Calculated properties

| crystal | symmetry | functional | ΔE_mix vs. C2 Mg2Ge2PAs3 and C2 Mg2Ge2PBi3 [meV atom⁻¹] |
|---|---|---|---|
| Mg2Ge2PBi2As | C2 | vdW-DF-cx | 27.35 |
| Mg2Ge2PBiAs2 | C2 | vdW-DF-cx | 9.975 |